First-principles data

compound; space group; case; method; remark; total magnetic moment per atom [μB per atom]; lab value
Y2Co4In3; P-3m1; -; DFT-r2SCAN; -; 0.51; -
Er3GaO; Pm-3m; -; DFT (LDA); -; 1.43; -
Na2FeGeS4; C2; FM configuration; DFT-r2SCAN; -; 0.50; -
Fe5Ni4Si3; Imm2; 83% unlike-species pairs, Imm2 ordering; DFT-HSE06; -; 1.17; -
CoPtAl2; P21; -1.5% axial strain in the [100] direction; DFT-r2SCAN; -; 0.26; -
TaMn2In; P4/mmm; -; PBEsol+SOC; -; 0.68; -
TiAg2Al; P4/mmm; -; LAK; -; 0.30; -
Mn2FeCo4Ni5; Pmm2; +3% (001) biaxial strain; DFT-PBEsol; -; 1.32; -
LaRuMnSi2; C2; -; DFT-HSE06; -; 0.71; -
FeCoPd4Ni10; C2/m; -0.5% axial strain in the [010] direction; DFT-HSE06; -; 0.93; -
Li5Co2S4Br; Imm2; -; DFT-HSE06; -; 0.00; -
Mn7Fe; I4/mmm; -; DFT-r2SCAN; -; 0.05; -
SrMnCl4; P2/m; spin spiral with a rotation angle of 120°; DFT-HSE06; -; 0.00; -
MnSiN2; P63/mmc; using the MnCN2 cell parameters; rMS-RPBEl; -; 0.83; -
FeRu2; I4/mmm; -; DFT-r2SCAN; -; 0.00; -
TiNbO4; I-4m2; [100]–[001] shear strain: +2.25%; SCAN; -; 0.13; -
Ti4Mn3Ru; Pmmm; -; DFT-PBEsol; -; 0.20; -
CrPt6Cu; P4/mmm; 67% unlike-species pairs, P4/mmm ordering; DFT-r2SCAN; doubtful; 0.35; -
Mn3Pt4Ni4; Immm; -2.25% biaxial (001) strain at constant perpendicular cell length; DFT-r2SCAN; not the ground state; 1.33; -
CrGaB2O6; R-3; +2.25% axial strain in the [0001] direction; DFT-HSE06; -; 0.30; -
Fe3Ge2; R-3m; 120° spin structure; DFT (LDA); -; 0.00; Fe1.5Ge (alloy, Ni2In type, P63/mmc): saturation moment per atom = 0.84 μB
TiVO4; I-4m2; +0.75% (001) biaxial strain; LAK; -; 0.17; -
Mn2Fe3Pt2Ni; Pmm2; at 3 GPa; DFT-PBEsol; "not the ground state; doubtful: it relaxed to a cell whose proportions differ from the given one's by over 8%"; 0.88; -
MnS2; P-3m1; +3.6% (0001) biaxial strain; r²SCAN+rVV10; -; 1.00; -
USbBi; P4/nmm; -; DFT-PBEsol; -; 0.66; -
Mo2Zr2S5Te3; P3m1; on the lattice of Mo2W2S5Te3; DFT-PBEsol; -; 0.00; -
Ni3Ag; Pmm2; -; DFT-HSE06; -; 0.61; -
Sc3Co2Zn; P4/mmm; -; PBEsol+SOC; -; 0.00; -
DyCuPb; F-43m; -; DFT-PBEsol; -; 1.61; -
La2Mn2O5; Pbam; +4.5% shear strain between [001] and [010]; DFT-HSE06; -; 0.89; -
Co4LiIn3; P4/mmm; -; OFR2; -; 0.48; -
YTi2BiO6; I4mm; -; WC; -; 0.17; -